First-principles data

formula  functional  remark  energy relative to the free gas (at the transition state for passing through) [eV]  barrier to pass through the sheet from its physisorption well [eV]
system of one CH4 molecule and an unsupported graphene layer with a benzene-like C6 unit cut out and each of the 6 rim atoms functionalized with one H  rev-vdW-DF2 on r²SCAN+rVV10 geometries  r2SCAN+rVV10 missed its lab check on the few such cases measured; partly strain, at r2SCAN+rVV10's lattice constant  2.70  2.85